Calculated properties

formula  symmetry  system  method  remark  result
zinc-blende Si0.5Ge0.5  -  Ge_i, ordered alloy, lowest-energy configuration for each charge state  DFT-HSE06  not checked against measurements  formation enthalpy change ΔH_f of the defect (q = +2, E_F = E_VBM) at -1.5% hydrostatic volumetric strain 162 meV; formation enthalpy change ΔH_f of the defect (q = +2, E_F = E_VBM) at +1.5% hydrostatic volumetric strain -156 meV; ΔE_f at -2% biaxial strain in the (001) plane, lowest-energy defect orientation, q = +2, E_F = E_VBM 474 meV; ΔE_f at +2% biaxial strain in the (001) plane, lowest-energy defect orientation, q = +2, E_F = E_VBM 74 meV; E_form(ε = -1%) − E_form(ε = 0), uniaxial σ ∥ [110], q = +2, E_F = E_V, lowest-energy orientation 207 meV; E_form(ε = +1%) − E_form(ε = 0), uniaxial σ ∥ [110], q = +2, E_F = E_V, lowest-energy orientation 16 meV
rock-salt magnesium oxide  -  Zr_Mg, minimum-energy configuration at every charge state  DFT-HSE06  the supercell may bias an open shell's anisotropy; not checked against measurements  formation energy change ΔE_form of the defect in charge state 0 for a -1.5% hydrostatic change in cell volume 165 meV; formation energy change ΔE_form of the defect in charge state 0 for a +1.5% hydrostatic change in cell volume -158 meV; strain-induced change in formation energy of the defect in charge state 0, most favourable orientation, (001) biaxial strain of -2% 273 meV; strain-induced change in formation energy of the defect in charge state 0, most favourable orientation, (001) biaxial strain of +2% -286 meV; ΔE_form (-1% strain, uniaxial stress ∥ [110], q = 0, most stable orientation) 57 meV; ΔE_form (+1% strain, uniaxial stress ∥ [110], q = 0, most stable orientation) -82 meV
fcc aluminum  -  Mn_Al  DFT-PBEsol  this method missed its lab check  ΔE_f at a hydrostatic volume change ΔV/V_0 = -1.5% -81 meV; ΔE_f at a hydrostatic volume change ΔV/V_0 = +1.5% 78 meV; formation energy shift under +2% in-plane biaxial strain on (111) 117 meV; formation energy relative to the unstrained crystal at -1% strain under [100] uniaxial stress -13 meV; formation energy relative to the unstrained crystal at +1% strain under [100] uniaxial stress 19 meV
bcc Fe  Im-3m  Be on Fe's site  RPBE  this method missed its lab check  ΔE_f at a hydrostatic volume change ΔV/V_0 = -1.5% -21 meV; ΔE_f at a hydrostatic volume change ΔV/V_0 = +1.5% 14 meV; formation energy shift under -2% in-plane biaxial strain on (110) -43 meV; formation energy shift under +2% in-plane biaxial strain on (110) 16 meV; formation energy relative to the unstrained crystal at -1% strain under [100] uniaxial stress -7 meV; formation energy relative to the unstrained crystal at +1% strain under [100] uniaxial stress 1 meV
wurtzite aluminum nitride  -  V_N, minimum-energy configuration at every charge state  DFT-HSE06  not checked against measurements  formation enthalpy change ΔH_f of the defect (q = +1, E_F = E_VBM) at -1.5% hydrostatic volumetric strain -13 meV; formation enthalpy change ΔH_f of the defect (q = +1, E_F = E_VBM) at +1.5% hydrostatic volumetric strain 3 meV; strain-induced shift in formation energy under -2% in-plane biaxial strain on (001), q = +1, E_F = E_VBM -219 meV; strain-induced shift in formation energy under +2% in-plane biaxial strain on (001), q = +1, E_F = E_VBM 150 meV; E_form(ε = -1%) − E_form(ε = 0), uniaxial σ ∥ [100], q = +1, E_F = E_V, lowest-energy orientation -40 meV; E_form(ε = +1%) − E_form(ε = 0), uniaxial σ ∥ [100], q = +1, E_F = E_V, lowest-energy orientation 32 meV
CuAu-type In0.5Ga0.5As  -  (H_i + V_Ga) complex, ordered alloy, lowest-energy configuration for each charge state  DFT-HSE06  not checked against measurements  formation energy change ΔE_form of the defect in charge state 0 for a -1.5% hydrostatic change in cell volume -28 meV; formation energy change ΔE_form of the defect in charge state 0 for a +1.5% hydrostatic change in cell volume -18 meV; formation enthalpy change of the defect in charge state 0 with -2% equibiaxial strain in the (001) plane -41 meV; formation enthalpy change of the defect in charge state 0 with +2% equibiaxial strain in the (001) plane -142 meV; strain-induced shift in formation energy for the lowest-energy defect orientation, uniaxial stress along tetragonal [100], -1% strain, q = 0 -15 meV; strain-induced shift in formation energy for the lowest-energy defect orientation, uniaxial stress along tetragonal [100], +1% strain, q = 0 -36 meV
alpha-alumina  -  Sn_Al, minimum-energy configuration at every charge state  DFT-HSE06  not checked against measurements  formation enthalpy change ΔH_f of the defect (q = +1, E_F = E_VBM) at -1.5% hydrostatic volumetric strain 222 meV; formation enthalpy change ΔH_f of the defect (q = +1, E_F = E_VBM) at +1.5% hydrostatic volumetric strain -214 meV; strain-induced shift in formation energy under -2% in-plane biaxial strain on (001), q = +1, E_F = E_VBM 559 meV; strain-induced shift in formation energy under +2% in-plane biaxial strain on (001), q = +1, E_F = E_VBM -306 meV; ΔE^f (q = +1, E_F = E_v, σ ∥ [100], ε = -1%) 96 meV; ΔE^f (q = +1, E_F = E_v, σ ∥ [100], ε = +1%) -55 meV
monoclinic hafnium oxide  -  Ta_Hf, minimum-energy configuration at every charge state  DFT-HSE06  the supercell may bias an open shell's anisotropy; not checked against measurements  formation energy change ΔE_form of the defect in charge state 0 for a -1.5% hydrostatic change in cell volume -27 meV; formation energy change ΔE_form of the defect in charge state 0 for a +1.5% hydrostatic change in cell volume 32 meV; formation enthalpy change of the defect in charge state 0 with -2% equibiaxial strain in the (001) plane -105 meV; formation enthalpy change of the defect in charge state 0 with +2% equibiaxial strain in the (001) plane 75 meV; formation energy relative to the unstrained crystal at -1% strain under [100] uniaxial stress, defect charge 0 -9 meV; formation energy relative to the unstrained crystal at +1% strain under [100] uniaxial stress, defect charge 0 7 meV
rock-salt TiN  Fm-3m  C on N's site  DFT-PBEsol  not checked against measurements  ΔE_f at a hydrostatic volume change ΔV/V_0 = -1.5% 33 meV; ΔE_f at a hydrostatic volume change ΔV/V_0 = +1.5% -32 meV; formation energy shift under -2% in-plane biaxial strain on (001) 75 meV; formation energy shift under +2% in-plane biaxial strain on (001) -64 meV; formation energy relative to the unstrained crystal at -1% strain under [100] uniaxial stress 16 meV; formation energy relative to the unstrained crystal at +1% strain under [100] uniaxial stress -14 meV
alpha-quartz SiO2  P3221  Al on Si's site, in its lowest form at each charge  DFT-HSE06  the supercell may bias an open shell's anisotropy; not checked against measurements  formation enthalpy change ΔH_f of the defect (q = +1, E_F = E_VBM) at -1.5% hydrostatic volumetric strain 29 meV; formation enthalpy change ΔH_f of the defect (q = +1, E_F = E_VBM) at +1.5% hydrostatic volumetric strain -27 meV; strain-induced shift in formation energy under -2% in-plane biaxial strain on (001), q = +1, E_F = E_VBM 26 meV; strain-induced shift in formation energy under +2% in-plane biaxial strain on (001), q = +1, E_F = E_VBM -100 meV; E_form(ε = -1%) − E_form(ε = 0), uniaxial σ ∥ [100], q = +1, E_F = E_V, lowest-energy orientation -9 meV; E_form(ε = +1%) − E_form(ε = 0), uniaxial σ ∥ [100], q = +1, E_F = E_V, lowest-energy orientation -24 meV
C54-titanium disilicide  -  Mo_Ti  DFT-PBEsol  not checked against measurements  ΔE_f at a hydrostatic volume change ΔV/V_0 = -1.5% -36 meV; ΔE_f at a hydrostatic volume change ΔV/V_0 = +1.5% 38 meV; formation energy shift under -2% in-plane biaxial strain on (001) -86 meV; formation energy shift under +2% in-plane biaxial strain on (001) 76 meV; formation energy relative to the unstrained crystal at -1% strain under [100] uniaxial stress -17 meV; formation energy relative to the unstrained crystal at +1% strain under [100] uniaxial stress 17 meV
zinc-blende gallium phosphide  -  H_i, minimum-energy configuration at every charge state  DFT-HSE06  not checked against measurements  formation enthalpy change ΔH_f of the defect (q = -1, E_F = E_VBM) at -1.5% hydrostatic volumetric strain 18 meV; formation enthalpy change ΔH_f of the defect (q = -1, E_F = E_VBM) at +1.5% hydrostatic volumetric strain -21 meV; ΔE_f at -2% biaxial strain in the (001) plane, lowest-energy defect orientation, q = -1, E_F = E_VBM -53 meV; ΔE_f at +2% biaxial strain in the (001) plane, lowest-energy defect orientation, q = -1, E_F = E_VBM -167 meV; E_form(ε = -1%) − E_form(ε = 0), uniaxial σ ∥ [110], q = -1, E_F = E_V, lowest-energy orientation -62 meV; E_form(ε = +1%) − E_form(ε = 0), uniaxial σ ∥ [110], q = -1, E_F = E_V, lowest-energy orientation -49 meV
4H-silicon carbide  #186  (O_i + O_i) complex, minimum-energy configuration at every charge state  DFT-HSE06  not checked against measurements  formation energy change ΔE_form of the defect in charge state 0 for a -1.5% hydrostatic change in cell volume 356 meV; formation energy change ΔE_form of the defect in charge state 0 for a +1.5% hydrostatic change in cell volume -346 meV; formation enthalpy change of the defect in charge state 0 with -2% equibiaxial strain in the (001) plane 757 meV; formation enthalpy change of the defect in charge state 0 with +2% equibiaxial strain in the (001) plane -718 meV; ΔE_form (-1% strain, uniaxial stress ∥ [100], q = 0, most stable orientation) 95 meV; ΔE_form (+1% strain, uniaxial stress ∥ [100], q = 0, most stable orientation) -170 meV
beta-Ga2O3  C2/m  P on O's site, in its lowest form at each charge  DFT-HSE06  not checked against measurements  formation enthalpy change ΔH_f of the defect (q = +1, E_F = E_VBM) at -1.5% hydrostatic volumetric strain 269 meV; formation enthalpy change ΔH_f of the defect (q = +1, E_F = E_VBM) at +1.5% hydrostatic volumetric strain -269 meV; strain-induced shift in formation energy under -2% in-plane biaxial strain on (001), q = +1, E_F = E_VBM 769 meV; strain-induced shift in formation energy under +2% in-plane biaxial strain on (001), q = +1, E_F = E_VBM -718 meV; ΔE^f (q = +1, E_F = E_v, σ ∥ [100], ε = -1%) 129 meV; ΔE^f (q = +1, E_F = E_v, σ ∥ [100], ε = +1%) -126 meV
diamond cubic Si  Fd-3m  Ga on Si's site next to In on Si's site, in its lowest form at each charge  DFT-HSE06  the pair may not be bound  formation enthalpy change ΔH_f of the defect (q = -2, E_F = E_VBM) at -1.5% hydrostatic volumetric strain 133 meV; formation enthalpy change ΔH_f of the defect (q = -2, E_F = E_VBM) at +1.5% hydrostatic volumetric strain -134 meV
cobalt  #225  Sc_Co  RPBE  this method missed its lab check  ΔE_f at a hydrostatic volume change ΔV/V_0 = -1.5% 150 meV; ΔE_f at a hydrostatic volume change ΔV/V_0 = +1.5% -148 meV; formation energy shift under -2% in-plane biaxial strain on (111) 292 meV; formation energy shift under +2% in-plane biaxial strain on (111) -284 meV; formation energy relative to the unstrained crystal at -1% strain under [100] uniaxial stress 26 meV; formation energy relative to the unstrained crystal at +1% strain under [100] uniaxial stress -27 meV
body-centered cubic niobium  -  Ge_Nb  DFT-PBEsol  this method makes the host too soft in shear; this method missed its lab check  ΔE_f at a hydrostatic volume change ΔV/V_0 = -1.5% -63 meV; ΔE_f at a hydrostatic volume change ΔV/V_0 = +1.5% 59 meV; formation energy shift under -2% in-plane biaxial strain on (110) -49 meV; formation energy shift under +2% in-plane biaxial strain on (110) 46 meV; formation energy relative to the unstrained crystal at -1% strain under [100] uniaxial stress -17 meV; formation energy relative to the unstrained crystal at +1% strain under [100] uniaxial stress 8 meV
monoclinic ZrO2  P21/c  interstitial H next to interstitial O, in its lowest form at each charge  DFT-HSE06  not checked against measurements  formation enthalpy change ΔH_f of the defect (q = +1, E_F = E_VBM) at -1.5% hydrostatic volumetric strain 56 meV; formation enthalpy change ΔH_f of the defect (q = +1, E_F = E_VBM) at +1.5% hydrostatic volumetric strain -78 meV; strain-induced shift in formation energy under -2% in-plane biaxial strain on (001), q = +1, E_F = E_VBM 103 meV; strain-induced shift in formation energy under +2% in-plane biaxial strain on (001), q = +1, E_F = E_VBM -95 meV; ΔE^f (q = +1, E_F = E_v, σ ∥ [100], ε = -1%) -28 meV; ΔE^f (q = +1, E_F = E_v, σ ∥ [100], ε = +1%) 24 meV
silver  #225  Hf_Ag  DFT-PBEsol  this method missed its lab check  ΔE_f at a hydrostatic volume change ΔV/V_0 = -1.5% 47 meV; ΔE_f at a hydrostatic volume change ΔV/V_0 = +1.5% -42 meV; formation energy shift under -2% in-plane biaxial strain on (111) 81 meV; formation energy shift under +2% in-plane biaxial strain on (111) -42 meV; formation energy relative to the unstrained crystal at -1% strain under [100] uniaxial stress 5 meV; formation energy relative to the unstrained crystal at +1% strain under [100] uniaxial stress -6 meV
wurtzite zinc oxide  -  (F_O + Cu_Zn) complex, minimum-energy configuration at every charge state  DFT-HSE06  not checked against measurements  formation energy change ΔE_form of the defect in charge state 0 for a -1.5% hydrostatic change in cell volume 78 meV; formation energy change ΔE_form of the defect in charge state 0 for a +1.5% hydrostatic change in cell volume -82 meV; formation enthalpy change of the defect in charge state 0 with +2% equibiaxial strain in the (001) plane -182 meV; ΔE_form (-1% strain, uniaxial stress ∥ [100], q = 0, most stable orientation) 21 meV; ΔE_form (+1% strain, uniaxial stress ∥ [100], q = 0, most stable orientation) -25 meV
cubic yttrium oxide  -  (V_Y + V_O) complex, minimum-energy configuration at every charge state  DFT-HSE06  not checked against measurements  formation enthalpy change ΔH_f of the defect (q = -1, E_F = E_VBM) at -1.5% hydrostatic volumetric strain 96 meV; formation enthalpy change ΔH_f of the defect (q = -1, E_F = E_VBM) at +1.5% hydrostatic volumetric strain -114 meV; ΔE_f at -2% biaxial strain in the (001) plane, lowest-energy defect orientation, q = -1, E_F = E_VBM 3 meV; ΔE_f at +2% biaxial strain in the (001) plane, lowest-energy defect orientation, q = -1, E_F = E_VBM -319 meV; E_form(ε = -1%) − E_form(ε = 0), uniaxial σ ∥ [110], q = -1, E_F = E_V, lowest-energy orientation -40 meV; E_form(ε = +1%) − E_form(ε = 0), uniaxial σ ∥ [110], q = -1, E_F = E_V, lowest-energy orientation -85 meV
rutile germanium dioxide  -  (V_O + N_O) complex, minimum-energy configuration at every charge state  DFT-HSE06  not checked against measurements  formation enthalpy change ΔH_f of the defect (q = -1, E_F = E_VBM) at -1.5% hydrostatic volumetric strain 99 meV; formation enthalpy change ΔH_f of the defect (q = -1, E_F = E_VBM) at +1.5% hydrostatic volumetric strain -112 meV; strain-induced shift in formation energy under -2% in-plane biaxial strain on (001), q = -1, E_F = E_VBM 319 meV; strain-induced shift in formation energy under +2% in-plane biaxial strain on (001), q = -1, E_F = E_VBM -378 meV; E_form(ε = -1%) − E_form(ε = 0), uniaxial σ ∥ [100], q = -1, E_F = E_V, lowest-energy orientation 47 meV; E_form(ε = +1%) − E_form(ε = 0), uniaxial σ ∥ [100], q = -1, E_F = E_V, lowest-energy orientation -50 meV
IGZO  #10  (Zn_Ga + Si_Ga) complex, ordered cation distribution, stable (not metastable) configuration for each charge state  DFT-HSE06  not checked against measurements  formation energy change ΔE_form of the defect in charge state 0 for a -1.5% hydrostatic change in cell volume 4 meV; formation energy change ΔE_form of the defect in charge state 0 for a +1.5% hydrostatic change in cell volume -12 meV; formation enthalpy change of the defect in charge state 0 with -2% equibiaxial strain in the (001) plane -177 meV; formation enthalpy change of the defect in charge state 0 with +2% equibiaxial strain in the (001) plane 122 meV; formation energy relative to the unstrained crystal at -1% strain under [100] uniaxial stress, defect charge 0 -35 meV; formation energy relative to the unstrained crystal at +1% strain under [100] uniaxial stress, defect charge 0 33 meV
boron nitride  #216  O_N, minimum-energy configuration at every charge state  DFT-HSE06  not checked against measurements  formation enthalpy change ΔH_f of the defect (q = +1, E_F = E_VBM) at -1.5% hydrostatic volumetric strain 17 meV; formation enthalpy change ΔH_f of the defect (q = +1, E_F = E_VBM) at +1.5% hydrostatic volumetric strain -17 meV; ΔE_f at -2% biaxial strain in the (001) plane, lowest-energy defect orientation, q = +1, E_F = E_VBM 133 meV; ΔE_f at +2% biaxial strain in the (001) plane, lowest-energy defect orientation, q = +1, E_F = E_VBM 140 meV; E_form(ε = -1%) − E_form(ε = 0), uniaxial σ ∥ [110], q = +1, E_F = E_V, lowest-energy orientation 60 meV; E_form(ε = +1%) − E_form(ε = 0), uniaxial σ ∥ [110], q = +1, E_F = E_V, lowest-energy orientation 36 meV
A-lanthanum oxide  -  (V_La + F_O) complex, minimum-energy configuration at every charge state  DFT-HSE06  the supercell may bias an open shell's anisotropy; not checked against measurements  formation enthalpy change ΔH_f of the defect (q = -3, E_F = E_VBM) at -1.5% hydrostatic volumetric strain 98 meV; formation enthalpy change ΔH_f of the defect (q = -3, E_F = E_VBM) at +1.5% hydrostatic volumetric strain -128 meV; strain-induced shift in formation energy under -2% in-plane biaxial strain on (001), q = -3, E_F = E_VBM 48 meV; E_form(ε = -1%) − E_form(ε = 0), uniaxial σ ∥ [100], q = -3, E_F = E_V, lowest-energy orientation -90 meV; E_form(ε = +1%) − E_form(ε = 0), uniaxial σ ∥ [100], q = -3, E_F = E_V, lowest-energy orientation -82 meV
alpha-gallium nitride  -  Re_Ga, minimum-energy configuration at every charge state  DFT-HSE06  not checked against measurements  formation enthalpy change ΔH_f of the defect (q = +1, E_F = E_VBM) at -1.5% hydrostatic volumetric strain 78 meV; formation enthalpy change ΔH_f of the defect (q = +1, E_F = E_VBM) at +1.5% hydrostatic volumetric strain -74 meV; strain-induced shift in formation energy under -2% in-plane biaxial strain on (001), q = +1, E_F = E_VBM 294 meV; strain-induced shift in formation energy under +2% in-plane biaxial strain on (001), q = +1, E_F = E_VBM -145 meV; E_form(ε = -1%) − E_form(ε = 0), uniaxial σ ∥ [100], q = +1, E_F = E_V, lowest-energy orientation 79 meV; E_form(ε = +1%) − E_form(ε = 0), uniaxial σ ∥ [100], q = +1, E_F = E_V, lowest-energy orientation -22 meV
zinc-blende gallium arsenide  #216  B_As, minimum-energy configuration at every charge state  DFT-HSE06  -  formation energy change ΔE_form of the defect in charge state 0 for a -1.5% hydrostatic change in cell volume -128 meV; formation energy change ΔE_form of the defect in charge state 0 for a +1.5% hydrostatic change in cell volume 120 meV; strain-induced change in formation energy of the defect in charge state 0, most favourable orientation, (001) biaxial strain of -2% -342 meV; strain-induced change in formation energy of the defect in charge state 0, most favourable orientation, (001) biaxial strain of +2% 27 meV; ΔE_form (+1% strain, uniaxial stress ∥ [110], q = 0, most stable orientation) 7 meV
alpha-titanium  -  Mo_Ti  DFT-PBEsol  this method missed its lab check  ΔE_f at a hydrostatic volume change ΔV/V_0 = -1.5% -22 meV; ΔE_f at a hydrostatic volume change ΔV/V_0 = +1.5% 23 meV; formation energy shift under -2% in-plane biaxial strain on (001) -48 meV; formation energy shift under +2% in-plane biaxial strain on (001) -19 meV; formation energy at -1% strain under [100] uniaxial stress relative to the unstrained crystal, energetically most favourable orientation -43 meV; formation energy at +1% strain under [100] uniaxial stress relative to the unstrained crystal, energetically most favourable orientation -71 meV
tungsten  #229  In_W  DFT-PBEsol  this method missed its lab check  ΔE_f at a hydrostatic volume change ΔV/V_0 = -1.5% 98 meV; ΔE_f at a hydrostatic volume change ΔV/V_0 = +1.5% -101 meV; formation energy shift under -2% in-plane biaxial strain on (110) 142 meV; formation energy shift under +2% in-plane biaxial strain on (110) -171 meV; formation energy relative to the unstrained crystal at -1% strain under [100] uniaxial stress 22 meV; formation energy relative to the unstrained crystal at +1% strain under [100] uniaxial stress -37 meV
C  Fd-3m  O on C's site, in its lowest form at each charge  DFT-HSE06  the spin is unsure  formation energy change ΔE_form of the defect in charge state 0 for a -1.5% hydrostatic change in cell volume 184 meV; formation energy change ΔE_form of the defect in charge state 0 for a +1.5% hydrostatic change in cell volume -183 meV; strain-induced change in formation energy of the defect in charge state 0, most favourable orientation, (001) biaxial strain of -2% 166 meV; strain-induced change in formation energy of the defect in charge state 0, most favourable orientation, (001) biaxial strain of +2% -573 meV; ΔE_form (-1% strain, uniaxial stress ∥ [110], q = 0, most stable orientation) -58 meV; ΔE_form (+1% strain, uniaxial stress ∥ [110], q = 0, most stable orientation) -162 meV
rhombohedral lanthanum aluminate  #167  (H_i + F_O) complex, minimum-energy configuration at every charge state  DFT-HSE06  rough, as the host's stress is far from linear; the pair may not be bound; not checked against measurements  formation enthalpy change ΔH_f of the defect (q = +2, E_F = E_VBM) at -1.5% hydrostatic volumetric strain 100 meV; formation enthalpy change ΔH_f of the defect (q = +2, E_F = E_VBM) at +1.5% hydrostatic volumetric strain -102 meV; strain-induced shift in formation energy under +2% in-plane biaxial strain on (001), q = +2, E_F = E_VBM -74 meV; E_form(ε = +1%) − E_form(ε = 0), uniaxial σ ∥ [100], q = +2, E_F = E_V, lowest-energy orientation 14 meV
diamond-cubic Ge  Fd-3m  interstitial Fe, in its lowest form at each charge  DFT-HSE06  -  formation enthalpy change ΔH_f of the defect (q = +1, E_F = E_VBM) at -1.5% hydrostatic volumetric strain 65 meV; formation enthalpy change ΔH_f of the defect (q = +1, E_F = E_VBM) at +1.5% hydrostatic volumetric strain -62 meV; ΔE_f at -2% biaxial strain in the (001) plane, lowest-energy defect orientation, q = +1, E_F = E_VBM 212 meV; ΔE_f at +2% biaxial strain in the (001) plane, lowest-energy defect orientation, q = +1, E_F = E_VBM 64 meV; E_form(ε = -1%) − E_form(ε = 0), uniaxial σ ∥ [110], q = +1, E_F = E_V, lowest-energy orientation 91 meV; E_form(ε = +1%) − E_form(ε = 0), uniaxial σ ∥ [110], q = +1, E_F = E_V, lowest-energy orientation 12 meV